(1 1 0) Al8Ag surface (I4/mmm, tetragonal), 12.1 Å thick layer by hybrid DFT (HSE06) => calculated E_g 0.00 eV
Nb2WTi2C5 (R3m, rhombohedral), substitutional hafnium on the niobium site (Hf_Nb) (site 2 of 2), 1 out of 8 by r2SCAN+SOC => substitution energy E_sub -0.80 eV
Ga2B3P5 (Cm) by hybrid DFT (HSE06) => median ħω of optical transitions 6.055 eV
rutile stannic oxide, substitutional nickel on the tin site (Ni_Sn), 1 out of 8 by DD-r2SCANH => calculated E_LUMO − E_HOMO 2.275 eV
CuAg12Au3 (P4/mmm, tetragonal), substitutional mercury on the gold site (Hg_Au) (site 1 of 2), 1 out of 6 by DFT (PBEsol) => electronic DOS in a window of about ±0.4 eV centered on the Fermi energy 0.281 states/eV per atom
(1 1 0) BSi2P surface (I-42d, tetragonal), 5.3 Å thick layer by DFT (r2SCAN) => surface energy 1.85 J/m²
Y6RhTe2 (P31m), S substituting for Te, 1 in 6 by DFT (r2SCAN) => electronic DOS in a window of about ±0.4 eV centered on the Fermi energy 0.939 states/eV per atom
SnPdSe3 (C2/m, monoclinic), neutral palladium vacancy (V_Pd), 30-atom cell, chemical potentials of the pure elements by hybrid DFT (HSE06) (remark: doubtful: it includes the strain energy of another functional's geometry) => formation energy E_f 2.73 eV
(11-20) RbGeVCl6 surface (P312, trigonal), 9.8 Å thick layer by DFT (LDA) (remark: doubtful: it includes the strain energy of another functional's geometry) => surface energy 0.30 J/m²
Al2Ga2N3P (R3m, rhombohedral), substitutional scandium on the aluminum site (Sc_Al) (3-fold site), 1 out of 8 by DFT (PBEsol) => substitution energy E_sub -0.76 eV
TiCu2Al (P4mm) by DFT (r2SCAN) => a 3.056 Å, c lattice constant 17.51 Å
LaAuAs (P3m1), (11-20) surface, 8.8 Å film by HISS => work function φ 4.26 eV